| crystal | space group | system | functional | result |
|---|---|---|---|---|
| Co-Ni-Cu compound Co3Ni3Cu2 | Pmm2 | ε_biax = +2% in the (100) plane | PET-OMat-S (machine-learned potential) | E_strained − E_unstrained 9.184 meV/atom; average in-plane stress (tensile positive) 6.486 GPa |
| Cu2SeBr2 | Pmmm | at a pressure of 4 GPa | PBEsol+D3(BJ) | density of states within about 0.2 eV of the Fermi energy 0.781 states/eV per atom |